{"compound": "2H-WS2", "system": "erbium incorporated on the tungsten sublattice, under the most favourable growth conditions for the dopant, Δμ_Er = -5.88 eV and Δμ_W = -2.68 eV relative to the elemental phases", "method": "r2SCAN+rVV10 with HSE06 band edges", "remark": "the guest's 4f shell is frozen; not checked against measurements", "formation energy with Fermi level at valence band top (charge 0) [eV]": 3.71, "formation energy with Fermi level at valence band top (charge -1) [eV]": 3.84, "formation energy with Fermi level at valence band top (charge -2) [eV]": 4.82, "formation energy with Fermi level in mid gap [eV]": 3.05}
{"compound": "CuAu-ordered GaAlAs2", "space_group": "P-4m2", "system": "Bi on As's site, an ordered alloy, in the growth that favours it most, with chemical potentials relative to the elements of 0 eV for Bi and -0.85 eV for As", "method": "r2SCAN with HSE06 band edges", "remark": "not checked against measurements", "formation energy with Fermi level at valence band top (charge 0) [eV]": 0.67, "formation energy with Fermi level in mid gap [eV]": 0.67}
{"compound": "2H-MoS2", "space_group": "P63/mmc", "system": "gadolinium incorporated on the molybdenum sublattice, under the most favourable growth conditions for the dopant, Δμ_Gd = -6.14 eV and Δμ_Mo = -2.97 eV relative to the elemental phases", "method": "r2SCAN+rVV10 with HSE06 band edges", "remark": "the defect may not keep this charge in a larger cell; the guest's 4f shell is frozen; not checked against measurements", "formation energy with Fermi level at valence band top (charge +1) [eV]": 5.00}
{"compound": "zinc-blende CdS", "space_group": "F-43m", "system": "Co on Cd's site, in the growth that favours it most, with chemical potentials relative to the elements of 0 eV for Co and -0.56 eV for Cd", "method": "r2SCAN with HSE06 band edges", "remark": "not checked against measurements", "formation energy with Fermi level at valence band top (charge +1) [eV]": 0.01, "formation energy with Fermi level at valence band top (charge 0) [eV]": 0.25, "formation energy with Fermi level at valence band top (charge -1) [eV]": 2.81, "formation energy with Fermi level in mid gap [eV]": 0.25}
{"compound": "GaP", "system": "sulfur incorporated on the phosphorus sublattice, under the most favourable growth conditions for the dopant, Δμ_S = -1.55 eV and Δμ_P = -1.05 eV relative to the elemental phases", "method": "r2SCAN with HSE06 band edges", "remark": "not checked against measurements", "formation energy with Fermi level at valence band top (charge +1) [eV]": -0.63, "formation energy with Fermi level at valence band top (charge 0) [eV]": 1.62, "formation energy with Fermi level at valence band top (charge -1) [eV]": 3.91, "formation energy with Fermi level in mid gap [eV]": 0.50}
{"compound": "rutile SnO2", "space_group": "P42/mnm", "system": "magnesium incorporated on the tin sublattice, under the most favourable growth conditions for the dopant, Δμ_Mg = -4.89 eV and Δμ_Sn = -3.41 eV relative to the elemental phases", "method": "r2SCAN with HSE06 band edges", "remark": "not checked against measurements", "formation energy with Fermi level at valence band top (charge -1) [eV]": 4.89, "formation energy with Fermi level at valence band top (charge -2) [eV]": 6.46, "formation energy with Fermi level in mid gap [eV]": 3.47}
{"compound": "α-Al2O3", "system": "interstitial silicon, under the most favourable growth conditions for the dopant, Δμ_Si = 0 eV relative to the elemental phase", "method": "r2SCAN with HSE06 band edges", "remark": "a lower state may be missing; not converged with the cell's size; not checked against measurements", "formation energy with Fermi level at valence band top (charge -1) [eV]": 18.70}
{"compound": "ferroelectric LiNbO3", "space_group": "R3c", "system": "interstitial ruthenium, under the most favourable growth conditions for the dopant, Δμ_Ru = 0 eV relative to the elemental phase", "method": "r2SCAN with HSE06 band edges", "remark": "a lower state may be missing; an unsure finite-size correction; the guest may have taken a host atom's site; not checked against measurements", "formation energy with Fermi level at valence band top (charge +5) [eV]": -12.06, "formation energy with Fermi level at valence band top (charge +4) [eV]": -9.91, "formation energy with Fermi level in mid gap [eV]": 0.15}
{"compound": "YAG (Y3Al5O12)", "space_group": "Ia-3d", "system": "carbon incorporated on the oxygen sublattice, under the most favourable growth conditions for the dopant, Δμ_C = 0 eV and Δμ_O = -5.36 eV relative to the elemental phases", "method": "r2SCAN with HSE06 band edges", "remark": "an unsure finite-size correction; not checked against measurements", "formation energy with Fermi level at valence band top (charge +4) [eV]": -6.58, "formation energy with Fermi level at valence band top (charge +3) [eV]": -4.07}
{"compound": "alpha-quartz GeO2", "space_group": "P3121", "system": "hafnium incorporated on the germanium sublattice, under the most favourable growth conditions for the dopant, Δμ_Hf = -6.41 eV and Δμ_Ge = 0 eV relative to the elemental phases", "method": "r2SCAN with HSE06 band edges", "remark": "not converged with the cell's size; not checked against measurements", "formation energy with Fermi level at valence band top (charge +3) [eV]": -0.61}
{"compound": "rhombohedral Bi2Te3", "space_group": "R-3m", "system": "interstitial As, in the growth that favours it most, with chemical potentials relative to the elements of 0 eV for As", "method": "r2SCAN+rVV10 with HSE06 band edges", "remark": "a lower state may be missing; not checked against measurements", "formation energy with Fermi level at valence band top (charge +3) [eV]": 0.42, "formation energy with Fermi level at valence band top (charge +2) [eV]": 1.02, "formation energy with Fermi level at valence band top (charge +1) [eV]": 1.50, "formation energy with Fermi level at valence band top (charge 0) [eV]": 2.06, "formation energy with Fermi level at valence band top (charge -1) [eV]": 2.57, "formation energy with Fermi level at valence band top (charge -3) [eV]": 5.21}
{"compound": "AlSb", "system": "zinc incorporated on the aluminum sublattice, under the most favourable growth conditions for the dopant, Δμ_Zn = 0 eV and Δμ_Al = -0.37 eV relative to the elemental phases", "method": "r2SCAN+rVV10 with HSE06 band edges + a hydrogenic model with r2SCAN's band mass", "remark": "not checked against measurements", "formation energy with Fermi level at valence band top (charge 0) [eV]": 0.76}
{"compound": "alpha-quartz SiO2", "space_group": "P3221", "system": "iridium incorporated on the silicon sublattice, under the most favourable growth conditions for the dopant, Δμ_Ir = -0.66 eV and Δμ_Si = -6.86 eV relative to the elemental phases", "method": "r2SCAN with HSE06 band edges", "remark": "not converged with the cell's size; not checked against measurements", "formation energy with Fermi level at valence band top (charge +1) [eV]": 1.61, "formation energy with Fermi level at valence band top (charge 0) [eV]": 4.07, "formation energy with Fermi level at valence band top (charge -1) [eV]": 8.53, "formation energy with Fermi level in mid gap [eV]": 4.07}
{"compound": "tetragonal SnO", "system": "interstitial argon, under the most favourable growth conditions for the dopant, Δμ_Ar = 0 eV relative to the elemental phase", "method": "r2SCAN+rVV10 with HSE06 band edges", "remark": "an unsure finite-size correction; a lower state may be missing; not converged with the cell's size; not checked against measurements", "formation energy with Fermi level at valence band top (charge 0) [eV]": 4.48, "formation energy with Fermi level in mid gap [eV]": 4.48}
{"compound": "tetragonal PbTiO3", "space_group": "P4mm", "system": "carbon incorporated on the oxygen sublattice, Wyckoff 2c, CN = 2 (Ti), d_avg = 1.97 Å, growth conditions minimizing the formation energy, with μ_C − μ_C(element) = 0 eV and μ_O − μ_O(element) = -2.69 eV", "method": "r2SCAN with HSE06 band edges", "remark": "not checked against measurements", "formation energy with Fermi level at valence band top (charge -2) [eV]": 8.19}
{"compound": "GeSi3", "space_group": "P-4m2", "system": "copper incorporated on the silicon sublattice, ordered alloy, Wyckoff position 2g with 2 Si and 2 Ge neighbors at an average distance of 2.38 Å, most favorable growth conditions for this defect, Δμ_Cu = -0.1 eV, Δμ_Si = 0 eV", "method": "r2SCAN with HSE06 band edges", "remark": "not checked against measurements", "formation energy with Fermi level at valence band top (charge 0) [eV]": 2.54, "formation energy with Fermi level at valence band top (charge -1) [eV]": 2.86, "formation energy with Fermi level at valence band top (charge -2) [eV]": 3.74, "formation energy with Fermi level in mid gap [eV]": 2.40}
{"compound": "ferroelectric LiTaO3", "system": "ruthenium incorporated on the lithium sublattice, under the most favourable growth conditions for the dopant, Δμ_Ru = 0 eV and Δμ_Li = -2.96 eV relative to the elemental phases", "method": "r2SCAN with HSE06 band edges", "remark": "an unsure finite-size correction; not checked against measurements", "formation energy with Fermi level at valence band top (charge +5) [eV]": -10.24, "formation energy with Fermi level at valence band top (charge +4) [eV]": -9.68}
{"compound": "ScAl7N8", "space_group": "Cm", "system": "Si on N's site, an ordered alloy, on the 2a site with 4 Al neighbours at a mean 1.94 Å, in the growth that favours it most, with chemical potentials relative to the elements of 0 eV for Si and -2.61 eV for N", "method": "r2SCAN with HSE06 band edges", "remark": "an unsure finite-size correction; the host itself is unstable; the chemical potentials are unsure; not checked against measurements", "formation energy with Fermi level at valence band top (charge +5) [eV]": -4.45}
{"compound": "GaAl7N8", "space_group": "Cm", "system": "oxygen incorporated on the nitrogen sublattice, chemically ordered alloy, 4b position with a first shell of 3 Al and 1 Ga at a mean radius of 1.90 Å, growth most favourable to this defect, μ − μ_element = -4.21 eV for O and -1.3 eV for N", "method": "r2SCAN with HSE06 band edges", "remark": "a lower state may be missing; not checked against measurements", "formation energy with Fermi level at valence band top (charge +1) [eV]": -2.00, "formation energy with Fermi level at valence band top (charge -1) [eV]": 7.18, "formation energy with Fermi level in mid gap [eV]": 0.61}
{"compound": "beta-MoSi2", "space_group": "P6222", "system": "interstitial As, in the growth that favours it most, with chemical potentials relative to the elements of -0.02 eV for As", "method": "r2SCAN with HSE06 band edges", "remark": "an unsure finite-size correction; a lower state may be missing; not checked against measurements", "formation energy with Fermi level at valence band top (charge -1) [eV]": 9.67, "formation energy with Fermi level in mid gap [eV]": 9.40}
{"compound": "GaN", "system": "zinc incorporated on the gallium sublattice, under the most favourable growth conditions for the dopant, Δμ_Zn = 0 eV and Δμ_Ga = -0.27 eV relative to the elemental phases", "method": "r2SCAN with HSE06 band edges", "remark": "not checked against measurements", "formation energy with Fermi level at valence band top (charge -1) [eV]": 3.14, "formation energy with Fermi level in mid gap [eV]": 1.53}
{"compound": "HfSiO4", "space_group": "I41/amd", "system": "B on Hf's site, in the growth that favours it most, with chemical potentials relative to the elements of -4.7 eV for B and -9.45 eV for Hf", "method": "r2SCAN with HSE06 band edges", "remark": "not checked against measurements", "formation energy with Fermi level at valence band top (charge +3) [eV]": 3.57, "formation energy with Fermi level at valence band top (charge +2) [eV]": 4.12, "formation energy with Fermi level at valence band top (charge +1) [eV]": 4.79, "formation energy with Fermi level at valence band top (charge -1) [eV]": 7.18, "formation energy with Fermi level in mid gap [eV]": 3.56}
{"compound": "B-Ta2O5", "space_group": "C2/c", "system": "interstitial H, in the growth that favours it most, with chemical potentials relative to the elements of -0.71 eV for H", "method": "r2SCAN with HSE06 band edges", "remark": "a lower state may be missing; not checked against measurements", "formation energy with Fermi level at valence band top (charge +1) [eV]": -2.53, "formation energy with Fermi level at valence band top (charge -1) [eV]": 6.12, "formation energy with Fermi level in mid gap [eV]": -0.16}
{"compound": "4H-SiC", "space_group": "P63mc", "system": "interstitial zinc, under the most favourable growth conditions for the dopant, Δμ_Zn = 0 eV relative to the elemental phase", "method": "r2SCAN with HSE06 band edges", "remark": "a lower state may be missing; not checked against measurements", "formation energy with Fermi level at valence band top (charge +2) [eV]": 3.26, "formation energy with Fermi level at valence band top (charge +1) [eV]": 5.91, "formation energy with Fermi level at valence band top (charge 0) [eV]": 8.46, "formation energy with Fermi level in mid gap [eV]": 6.39}